DFT results

A Vac(Ca)^0 center in Ca2VO3 (C2/m) (48 atoms per supercell) was studied in HSE, where its calculated width of the largest electronic gap close to EF equals 1.906 eV, its calculated HOMO-LUMO gap equals 0.562 eV, its M_tot per cell equals 0.000 μB and its largest local spin magnetic moment μ_spin equals 2.370 μB.

Within r²SCAN, a V(Ni)^0 center (site 4 of 5) in MoNi14Ge (P4/mmm) (32 atoms per supercell, pure elements as reference) (remark: doubtful) is found to have a ΔEf of 1.09 eV.

Within HSE, a neutral Pt vacancy in TiPtS2Se2 (Pm) (24-atom cell) is found to have a calculated width of the largest electronic gap close to EF of 1.070 eV and a calculated HOMO-LUMO gap of 1.070 eV.

Within HSE, a (100) surface slab of Nb2In5 (about 10 Å thick, with zinc in place of the outermost indium) is found to have a calculated electronic band gap of 0.00 eV.

Within r²SCAN, L12 Au3Cu is found to have a N(E) within ~0.4 eV of EF of 0.261 states/eV per atom.

ordered Cd0.5Zn0.5Te (I-42d) was studied in GGA-PBEsol, where its density equals 5.818 g/cc, its ⟨dNN⟩ equals 2.677 angstrom, its lattice parameter a equals 6.295 angstrom, its c equals 12.47 angstrom and its mean bond length at the Cd site for 4-fold coordination equals 2.807 angstrom.

Within N12, CsNa3La2Ru2O12 (P-4m2) is found to have a volume of 15.0 Å^3/atom.

MgTaRh2 (P4/mmm) was studied in GGA-PBEsol, where its N(E) within ~0.2 eV of EF equals 0.761 states/eV per atom, its average Fermi velocity equals 3.844 10⁵ m/s, its isotropic shear modulus μ (Hill approximation) equals 57.31 GPa, its polycrystalline Young's modulus (Hill) equals 150.8 GPa, its C11 equals 193.5 GPa and its C12 equals 98.36 GPa.